Relaxed structures from a DFT study of N on O's site next to Zr on La's site in La2O3 (P-3m1); at a 6-fold site of O

They can include metastable forms, forms that only their symmetry keeps from distorting, and reference structures, such as a clean host or a free molecule. Many lattices were held, and may come from another functional. Learned potentials proposed many of the starting structures, and made any amorphous part.

A supercell with the defect (27 La, 1 N, 41 O and 1 Zr atoms, charge -2), relaxed in r2SCAN:
70
Lattice="9.8381 -3.408 0 1.9676 -10.224 -6.127 -1.9676 10.224 -6.127" pbc="T T T"
La 7.877 -4.542 -10.789
La 5.888 -1.157 -10.811
La 1.892 -1.117 -10.818
La -0.014 2.257 -10.727
O 3.897 -2.291 -10.203
O 5.883 1.12 -10.186
O 7.834 -2.274 -10.076
O 1.988 1.161 -10.055
O 9.8 -5.652 -10.02
O 3.919 -4.543 -8.356
O 5.857 -1.153 -8.386
O 5.909 -7.927 -8.27
O 9.826 -7.932 -8.261
O 7.855 -4.518 -8.299
O 1.959 -1.129 -8.293
O 3.929 2.282 -8.326
O 7.683 2.35 -8.345
O -0.018 2.287 -8.244
La 1.951 -5.663 -7.666
La 3.921 -2.278 -7.678
La 7.842 -2.254 -7.651
La 5.847 1.097 -7.663
La -0.036 4.68 -7.685
La 7.874 -9.11 -7.617
La 5.895 -5.648 -7.615
La 9.809 -5.649 -7.63
La 1.954 1.149 -7.639
La 4.078 4.533 -7.631
N -0.352 7.005 -6.386
O 5.814 -10.202 -6.18
O 5.867 -3.364 -6.184
O 9.819 -3.398 -6.158
O 3.969 -0.007 -6.173
O 7.761 0.02 -6.161
O 9.896 -10.234 -6.144
O 3.938 -6.777 -6.146
O 7.843 -6.754 -6.138
O 2.031 -3.427 -6.131
O 4.054 6.738 -6.105
O 2.001 -9.994 -6.011
O 5.737 3.25 -5.979
O 2.002 3.385 -6.042
La 0.025 2.294 -4.665
La 7.806 2.343 -4.68
La 2.003 5.636 -4.655
La 5.891 -7.926 -4.63
La 9.89 -7.931 -4.626
La 7.898 -4.555 -4.597
La 1.976 -1.188 -4.617
La 5.946 -1.119 -4.585
La 3.941 2.275 -4.6
La 3.874 -4.49 -4.533
O 9.803 -5.654 -4.059
O 1.974 -5.736 -3.951
O 1.947 1.128 -3.986
O -0.029 4.587 -4.041
O 5.927 -5.642 -3.942
O 7.901 -2.298 -3.946
O 4.021 -2.195 -3.947
O 5.901 1.107 -3.879
O 3.938 4.567 -3.929
O 1.81 -1.03 -2.198
O 0 2.316 -2.232
O 8.144 -4.686 -2.067
O 4.043 -4.594 -2.067
O 5.941 -1.174 -2.084
Zr 10.231 -5.908 -1.791
La 3.819 -2.285 -1.55
La 7.945 -2.342 -1.512
La 1.954 1.186 -1.518

A supercell with the defect (27 La, 1 N, 41 O and 1 Zr atoms, charge -2), relaxed in HSE06:
70
Lattice="9.8381 -3.408 0 1.9676 -10.224 -6.127 -1.9676 10.224 -6.127" pbc="T T T"
La 7.854 -4.528 -10.773
La 1.895 -1.117 -10.815
La 5.88 -1.145 -10.796
La -0.017 2.255 -10.721
O 3.894 -2.288 -10.197
O 5.883 1.128 -10.173
O 7.825 -2.262 -10.071
O 1.983 1.152 -10.058
O 9.791 -5.647 -10.045
O 3.909 -4.541 -8.352
O 5.85 -1.146 -8.387
O 5.905 -7.928 -8.27
O 9.823 -7.923 -8.281
O 7.848 -4.512 -8.308
O 1.952 -1.138 -8.311
O 3.918 2.278 -8.333
O 7.703 2.327 -8.33
O -0.02 2.277 -8.245
La 1.939 -5.659 -7.676
La 3.918 -2.275 -7.683
La 7.833 -2.249 -7.656
La 1.948 1.133 -7.651
La 5.836 1.101 -7.663
La -0.015 4.674 -7.694
La 7.875 -9.102 -7.629
La 5.889 -5.648 -7.617
La 9.796 -5.643 -7.649
La 4.08 4.53 -7.644
N -0.309 6.979 -6.397
O 5.824 -10.2 -6.166
O 3.943 -6.785 -6.155
O 7.851 -6.747 -6.151
O 5.859 -3.36 -6.2
O 9.828 -3.416 -6.167
O 3.954 -0.012 -6.189
O 7.739 0.01 -6.156
O 9.896 -10.196 -6.139
O 2.028 -3.425 -6.119
O 4.056 6.732 -6.092
O 1.989 -9.945 -6.021
O 5.697 3.227 -5.977
O 1.981 3.385 -6.022
La 0.032 2.295 -4.654
La 7.796 2.342 -4.677
La 5.887 -7.931 -4.623
La 9.898 -7.933 -4.609
La 7.901 -4.56 -4.58
La 1.975 -1.198 -4.599
La 5.954 -1.116 -4.578
La 3.933 2.279 -4.591
La 1.994 5.635 -4.636
La 3.875 -4.489 -4.531
O 1.983 -5.736 -3.95
O 9.807 -5.66 -4.04
O 5.923 -5.649 -3.959
O 7.902 -2.293 -3.958
O 1.942 1.118 -3.976
O -0.041 4.59 -4.038
O 4.026 -2.199 -3.949
O 5.896 1.107 -3.88
O 3.929 4.568 -3.916
O 1.837 -1.036 -2.183
O 0 2.325 -2.239
O 4.055 -4.596 -2.082
O 8.071 -4.645 -2.11
O 5.95 -1.166 -2.09
Zr 10.3 -5.95 -1.796
La 3.834 -2.294 -1.561
La 7.947 -2.341 -1.525
La 1.947 1.192 -1.521

A supercell with the defect (27 La, 1 N, 41 O and 1 Zr atoms, charge -2), relaxed in PBEsol:
70
Lattice="9.8381 -3.408 0 1.9676 -10.224 -6.127 -1.9676 10.224 -6.127" pbc="T T T"
La 7.861 -4.531 -10.772
La 5.885 -1.155 -10.799
La 1.891 -1.114 -10.814
La -0.012 2.258 -10.719
O 3.897 -2.293 -10.201
O 5.875 1.124 -10.188
O 7.833 -2.265 -10.069
O 9.796 -5.652 -10.033
O 1.989 1.157 -10.045
O 3.913 -4.547 -8.356
O 5.852 -1.15 -8.401
O 7.691 2.345 -8.355
O 5.91 -7.925 -8.271
O 9.816 -7.929 -8.272
O 7.853 -4.51 -8.309
O 1.954 -1.134 -8.308
O 3.922 2.29 -8.328
O -0.015 2.285 -8.239
La 1.942 -5.662 -7.675
La 3.923 -2.276 -7.686
La 7.835 -2.248 -7.655
La 5.84 1.095 -7.668
La -0.041 4.684 -7.691
La 7.87 -9.111 -7.628
La 5.894 -5.647 -7.614
La 9.801 -5.645 -7.646
La 1.954 1.136 -7.648
La 4.076 4.543 -7.639
N -0.349 6.997 -6.408
O 5.793 -10.211 -6.19
O 9.826 -3.417 -6.159
O 5.864 -3.348 -6.205
O 3.968 -0.015 -6.201
O 7.725 0.024 -6.168
O 9.906 -10.222 -6.149
O 3.948 -6.784 -6.141
O 7.843 -6.729 -6.139
O 2.028 -3.431 -6.12
O 4.073 6.72 -6.094
O 2.011 -9.96 -6.009
O 5.718 3.231 -5.97
O 2.002 3.387 -5.998
La 0.04 2.292 -4.651
La 7.792 2.342 -4.675
La 5.883 -7.918 -4.618
La 9.891 -7.933 -4.625
La 7.906 -4.559 -4.587
La 1.974 -1.196 -4.615
La 5.949 -1.121 -4.577
La 3.937 2.283 -4.594
La 2 5.625 -4.636
La 3.868 -4.489 -4.529
O 9.808 -5.661 -4.043
O 1.95 1.118 -3.978
O -0.039 4.586 -4.034
O 1.975 -5.733 -3.942
O 5.927 -5.637 -3.937
O 7.907 -2.295 -3.944
O 4.02 -2.198 -3.941
O 5.896 1.104 -3.872
O 3.937 4.567 -3.911
O 1.814 -1.045 -2.209
O 0.007 2.317 -2.239
O 8.129 -4.675 -2.079
O 4.033 -4.594 -2.075
O 5.943 -1.174 -2.086
Zr 10.232 -5.913 -1.798
La 3.814 -2.283 -1.556
La 7.95 -2.335 -1.519
La 1.958 1.18 -1.522

A supercell with the defect (27 La, 1 N, 41 O and 1 Zr atoms, charge -2), relaxed in RPBE:
70
Lattice="9.8381 -3.408 0 1.9676 -10.224 -6.127 -1.9676 10.224 -6.127" pbc="T T T"
La 7.879 -4.541 -10.798
La 5.889 -1.157 -10.815
La 1.893 -1.118 -10.823
La -0.011 2.256 -10.73
O 3.896 -2.291 -10.213
O 5.885 1.12 -10.187
O 7.838 -2.271 -10.081
O 1.991 1.16 -10.055
O 9.802 -5.652 -10.026
O 3.915 -4.542 -8.357
O 5.857 -1.156 -8.39
O 5.91 -7.924 -8.274
O 9.827 -7.929 -8.261
O 7.855 -4.517 -8.301
O 1.96 -1.132 -8.292
O 3.93 2.282 -8.32
O 7.686 2.342 -8.336
O -0.015 2.288 -8.24
La 1.949 -5.663 -7.666
La 3.921 -2.278 -7.677
La 7.844 -2.253 -7.651
La 5.845 1.09 -7.66
La -0.034 4.682 -7.679
La 7.875 -9.108 -7.617
La 5.894 -5.646 -7.617
La 9.806 -5.647 -7.631
La 1.954 1.146 -7.638
La 4.08 4.536 -7.631
N -0.341 6.999 -6.377
O 5.816 -10.194 -6.181
O 5.864 -3.364 -6.184
O 9.817 -3.4 -6.161
O 3.975 -0.013 -6.18
O 7.755 0.011 -6.161
O 9.902 -10.228 -6.145
O 3.939 -6.779 -6.148
O 7.839 -6.751 -6.14
O 2.033 -3.428 -6.124
O 4.056 6.741 -6.107
O 2.005 -10.002 -6.013
O 5.75 3.256 -5.981
O 1.999 3.382 -6.038
La 0.029 2.293 -4.667
La 7.806 2.345 -4.686
La 1.999 5.636 -4.66
La 5.893 -7.926 -4.63
La 9.895 -7.929 -4.621
La 7.894 -4.554 -4.6
La 1.975 -1.196 -4.612
La 5.947 -1.118 -4.586
La 3.942 2.278 -4.605
La 3.872 -4.488 -4.533
O 9.799 -5.654 -4.055
O 1.952 1.124 -3.99
O -0.032 4.587 -4.049
O 1.974 -5.737 -3.945
O 5.926 -5.639 -3.942
O 7.9 -2.298 -3.948
O 4.019 -2.196 -3.941
O 5.901 1.106 -3.883
O 3.937 4.568 -3.935
O 1.815 -1.03 -2.192
O 0.002 2.317 -2.233
O 8.136 -4.68 -2.059
O 4.043 -4.593 -2.063
O 5.941 -1.173 -2.079
Zr 10.23 -5.909 -1.771
La 3.817 -2.286 -1.545
La 7.943 -2.34 -1.514
La 1.958 1.19 -1.517
